First-principles data

r²SCAN+rVV10 gives InSb(110) grown on MgWO$_{4}$(11$\bar{1}$), coincidence cell 3 a work of separation per unit area of 0.383 J/m2, a shortest interatomic distance across the interface of 2.23 Å and an interface dipole of -0.281 eV. r²SCAN+rVV10 with HSE06 band edges gives CeO$_{2}$(110) on a BiFeO$_{3}$(11$\bar{2}$0) substrate a VBO (film relative to the substrate) of -1.51 eV and a CBO (film relative to the substrate) of -1.41 eV. r²SCAN+rVV10 gives ZrTe(10$\bar{1}$0) grown on MgSiAs$_{2}$(101) a shortest interatomic distance across the interface of 2.78 Å and an interface dipole of 0.00747 eV. a dielectric-dependent hybrid with spin–orbit coupling gives KNbO3/PbSnO3 on SrZrO3(001) a VBO (first layer relative to the second layer) of -0.135 eV, a computed energy gap of the first layer of 2.67 eV and a computed energy gap of the second layer of 3.03 eV. r²SCAN+rVV10 predicts that Fe$_{4}$N(110) grown on Cu$_{2}$SnTe$_{3}$(010) has a work of separation per unit area of 1.92 J/m2, a shortest interatomic distance across the interface of 2.50 Å and a CPD of -0.637 eV. r²SCAN+rVV10 gives P-4m2 AlGaAs2(001) [zincblende (100)] on Fm-3m LiH(100) a work of separation per unit area of 0.576 J/m2, a shortest interatomic distance across the interface of 1.80 Å and an interface dipole of 1.49 eV. r²SCAN+rVV10 gives ScTe(10$\bar{1}$1) grown on TaAs$_{2}$(20$\bar{1}$) a work of separation per unit area of 2.07 J/m2, a shortest interatomic distance across the interface of 2.55 Å and a CPD of -1.62 eV. r²SCAN+rVV10 with HSE06 band edges predicts that SrS$_{2}$(100) on a Ge$_{2}$Sb$_{2}$Te$_{5}$(0001) substrate has a VBO (film relative to the substrate) of -0.276 eV and a CBO (film relative to the substrate) of 1.77 eV. r²SCAN+rVV10 with HSE06 band edges predicts that a Ti$_{5}$Se$_{4}$(100) contact to BaS(100) (remark: this method failed a lab check: a barrier's change between two metals on one substrate) has an electron Schottky barrier of 0.401 eV and a hole Schottky barrier of 2.66 eV. r²SCAN+rVV10 gives GdScO$_{3}$(110) grown on Sr$_{3}$V$_{2}$O$_{8}$(0001) a work of separation per unit area of 1.67 J/m2, a shortest interatomic distance across the interface of 2.31 Å and an interface dipole of 1.99 eV. r²SCAN+rVV10 predicts that I41/a ZrGeO4(001) on R-3m Bi2Se3(0001) has a work of separation per unit area of 0.310 J/m2, a shortest interatomic distance across the interface of 3.06 Å and an interface dipole of 0.139 eV. DFT (r2SCAN) predicts that rhombohedral In1 O6 Y3 (space group No. 148) has a cell volume per atom of 14 Å^3/atom.